Computed values

HSEsol gives Ru1 Ti3 (010) (Immm) (13.3-Å-thick slab) an electron work function of 4.66 eV.
HSE06 gives Ir1 Mo3 Pt2 (100) (P2/m) (9.7-Å-thick slab) an electron work function of 5.11 eV.